Boltzmann transport with scattering in proportion to the density of states (r²SCAN's bands fitted to HSE06's, with spin-orbit coupling) predicts that Mg₂RuH₄ in Cmcm (temperature: 600, bands: hse06, doping: 20) has a Seebeck coefficient at 600 K and an electron concentration of 10²⁰ cm⁻³ with a scattering rate proportional to the density of states of -198 μV/K and a Seebeck coefficient at 600 K and a hole concentration of 10²⁰ cm⁻³ (scattering rate proportional to the DOS) of 85 μV/K.
Boltzmann transport with scattering in proportion to the density of states (r²SCAN's bands fitted to HSE06's, with spin-orbit coupling) predicts that Bi2ICl in C2/m (temperature: 600, bands: hse06, doping: 20) has a Seebeck coefficient at 600 K and an electron concentration of 10²⁰ cm⁻³ with a scattering rate proportional to the density of states of -19 μV/K and a Seebeck coefficient at 600 K and a hole concentration of 10²⁰ cm⁻³ (scattering rate proportional to the DOS) of -27 μV/K.